Computed values

Formula & Symmetry & Theory & Remark & Debye temperature from elastic constants [K] \\
\hline
copper tantalum vanadium oxide CuTaVO6 & P1 & PET-OMat-S (machine-learned potential) & not the ground state & 411.2 \\
FNiO2 & C2221 & GGA-PBEsol & - & 479.8 \\